Computed values

Within r²SCAN, an isolated Zn solute atom in MoW7 in Im-3m, no. 229 (remark: it replaces W) is found to have a solution energy E_sol at solute saturation of 1.08 eV, a volume change ΔV of -1.8 Å³ per solute atom and a strongest solute–vacancy binding energy among neighboring sites of 0.15 eV.